Simulation summary

With HSE06, we obtain for the F(O)–Y(Zr) complex in monoclinic zirconium(IV) oxide (space group P2_1/c) (most stable configuration of each charge state) (remark: the supercell may bias an open shell's anisotropy; not checked against measurements) a transition level above the valence band top at a hydrostatic volume change of -1.5% (+1/0) of 0.312 eV, a transition level above the valence band top at a hydrostatic volume change of +1.5% (+1/0) of 0.315 eV, a transition level above the valence band top at -2% biaxial strain in the (001) plane (+1/0) of 0.337 eV, a transition level above the valence band top at +2% biaxial strain in the (001) plane (+1/0) of 0.323 eV, a transition level above the valence band top at -1% strain under uniaxial stress along [100] (+1/0) of 0.320 eV and a transition level above the valence band top at +1% strain under uniaxial stress along [100] (+1/0) of 0.286 eV.